{"compound": "Pb2GaI5", "space_group": "P3m1", "method": "rev-vdW-DF2", "crystallographic density Dx [g cm⁻³]": 5.66}
{"compound": "Se3 Ta1", "space_group": "P2₁/m, #11", "method": "r2SCAN", "crystallographic density Dx [g cm⁻³]": 7.86, "E_hull (compound itself excluded from the hull) [meV atom⁻¹]": 46, "cohesion energy [eV/atom]": 4.59, "N(EF) [per eV per atom]": 0.25}
{"compound": "ZrO2", "space_group": "Pca21", "method": "r2SCAN+rVV10", "crystallographic density Dx [g cm⁻³]": 6.03, "E_hull (compound itself excluded from the hull) [meV atom⁻¹]": 11, "cohesion energy [eV/atom]": 7.68, "measured": "ZrO2 (phase not stated): density = 6.1 g/cm³ (ceramic, hot isostatically pressed), cohesive energy = 7.7 eV per atom (heat of atomization, solid oxide)"}
{"compound": "Ag2 Nb4 O11", "space_group": "R3c, #161", "method": "r2SCAN", "crystallographic density Dx [g cm⁻³]": 6.12, "E_hull (compound itself excluded from the hull) [meV atom⁻¹]": 5, "cohesion energy [eV/atom]": 6.11}
{"compound": "Cu1 Si4 Zr2", "space_group": "Cmcm, #63", "method": "r2SCAN", "crystallographic density Dx [g cm⁻³]": 5.31, "E_hull (compound itself excluded from the hull) [meV atom⁻¹]": 5, "cohesion energy [eV/atom]": 5.45, "N(EF) [per eV per atom]": 0.27}
{"compound": "2H-CdI₂", "method": "r2SCAN+D4", "crystallographic density Dx [g cm⁻³]": 5.53, "E_hull (compound itself excluded from the hull) [meV atom⁻¹]": -80, "measured": "density = 5.67 g/cm³ (α (C6))"}
{"compound": "Ga2(NH2)Cl4", "space_group": "P1", "method": "r2SCAN+D4", "crystallographic density Dx [g cm⁻³]": 2.75, "E_hull (compound itself excluded from the hull) [meV atom⁻¹]": 33}
{"compound": "B1 Cu1 Pt1", "space_group": "R3m, #160", "method": "r2SCAN+rVV10", "crystallographic density Dx [g cm⁻³]": 12.66, "E_hull (compound itself excluded from the hull) [meV atom⁻¹]": 206, "cohesion energy [eV/atom]": 5.49, "N(EF) [per eV per atom]": 0.19}
{"compound": "RbGa3Ge3Te2", "space_group": "Amm2", "method": "r2SCAN", "crystallographic density Dx [g cm⁻³]": 5.04, "E_hull (compound itself excluded from the hull) [meV atom⁻¹]": 97, "cohesion energy [eV/atom]": 3.12, "N(EF) [per eV per atom]": 0.33}
{"compound": "Na2ZnGeS4", "space_group": "C2", "method": "PBEsol", "crystallographic density Dx [g cm⁻³]": 2.91}
{"compound": "F6 Ni1 Sn1", "space_group": "R3̄, #148", "method": "r2SCAN+U", "crystallographic density Dx [g cm⁻³]": 4.68, "E_hull (compound itself excluded from the hull) [meV atom⁻¹]": -72}
{"compound": "Fe1 N4", "space_group": "Fd3̄m, #227", "method": "r2SCAN", "crystallographic density Dx [g cm⁻³]": 1.08, "E_hull (compound itself excluded from the hull) [meV atom⁻¹]": 196, "cohesion energy [eV/atom]": 4.63, "N(EF) [per eV per atom]": 0.20}
{"compound": "Bi1 Na1 Te2", "space_group": "R3̄m, #166", "method": "r2SCAN+rVV10", "crystallographic density Dx [g cm⁻³]": 6.26, "E_hull (compound itself excluded from the hull) [meV atom⁻¹]": -62, "cohesion energy [eV/atom]": 2.82}
{"compound": "Al2 Cd2 Sr1", "space_group": "I4/mmm, #139", "method": "r2SCAN+rVV10", "crystallographic density Dx [g cm⁻³]": 5.16, "E_hull (compound itself excluded from the hull) [meV atom⁻¹]": 40, "cohesion energy [eV/atom]": 2.65, "N(EF) [per eV per atom]": 0.37}
{"compound": "Al1 Mo1 Ti2", "space_group": "Fm3̄m, #225", "method": "PBEsol", "crystallographic density Dx [g cm⁻³]": 5.84, "N(EF) [per eV per atom]": 0.79}
{"compound": "LaSbO2Cl2", "space_group": "Pm", "method": "r2SCAN", "crystallographic density Dx [g cm⁻³]": 5.28, "cohesion energy [eV/atom]": 4.83}
{"compound": "N8 Si5 Sr2", "space_group": "Pmn2₁, #31", "method": "r2SCAN", "crystallographic density Dx [g cm⁻³]": 3.90, "E_hull (compound itself excluded from the hull) [meV atom⁻¹]": -48, "cohesion energy [eV/atom]": 5.74}
{"compound": "Ni1 P4 W3", "space_group": "R3m, #160", "system": "no spin", "method": "r2SCAN", "crystallographic density Dx [g cm⁻³]": 10.78, "cohesion energy [eV/atom]": 5.63, "N(EF) [per eV per atom]": 0.379}
{"compound": "BaAgH3", "space_group": "Pm-3m", "method": "r2SCAN", "crystallographic density Dx [g cm⁻³]": 5.95, "cohesion energy [eV/atom]": 2.73, "N(EF) [per eV per atom]": 0.037}
{"compound": "Pd4 S1", "space_group": "P4̄2₁c, #114", "method": "r2SCAN+rVV10", "crystallographic density Dx [g cm⁻³]": 10.35, "E_hull (compound itself excluded from the hull) [meV atom⁻¹]": -11, "cohesion energy [eV/atom]": 4.40, "N(EF) [per eV per atom]": 0.48, "measured": "density = 10.27 g/cm³ (single crystal, 298 K)"}
{"compound": "Ca1 Na2 S4 Ti1", "space_group": "P2, #3", "method": "r2SCAN", "crystallographic density Dx [g cm⁻³]": 2.61, "E_hull (compound itself excluded from the hull) [meV atom⁻¹]": 49, "cohesion energy [eV/atom]": 4.29}
{"compound": "Ag1 I4 La1 O12", "space_group": "Cc, #9", "method": "r2SCAN+rVV10", "crystallographic density Dx [g cm⁻³]": 5.50, "E_hull (compound itself excluded from the hull) [meV atom⁻¹]": 7, "cohesion energy [eV/atom]": 3.55}
{"compound": "KNi4As2", "space_group": "R-3m", "method": "r2SCAN", "crystallographic density Dx [g cm⁻³]": 6.11, "cohesion energy [eV/atom]": 3.91, "N(EF) [per eV per atom]": 0.87}
{"compound": "Mg1 Pd1 Sn1", "space_group": "F4̄3m, #216", "method": "r2SCAN", "crystallographic density Dx [g cm⁻³]": 6.63, "E_hull (compound itself excluded from the hull) [meV atom⁻¹]": -6, "cohesion energy [eV/atom]": 3.57, "N(EF) [per eV per atom]": 0.42}